First-principles data

When the orthorhombic NiSe2(010) surface is calculated with DFT-r2SCAN (remark: on (010), C next to Ni, H to Ni and Se), the r2SCAN energy of CH4 fragments coadsorbed on neighboring sites is 1.51 eV.

We ran DFT-r2SCAN on the Cd5 S1 Te4(11-20) surface in R3m (remark: on (11−20), C next to Cd, H to S) and found that its r2SCAN energy of CH4 fragments coadsorbed on neighboring sites is 1.48 eV.

When the (100) surface of CdP4 in P21/c is calculated with DFT-r2SCAN (remark: on (100), C next to Cd, H to P), the r2SCAN energy of CH4 fragments coadsorbed on neighboring sites is 1.11 eV.

When the As1 Cd2 Ge2 P3(30-1) surface in C2 is calculated with DFT-r2SCAN (remark: on (30−1), C next to Ge, H to P), the r2SCAN energy of CH4 fragments coadsorbed on neighboring sites is -0.77 eV.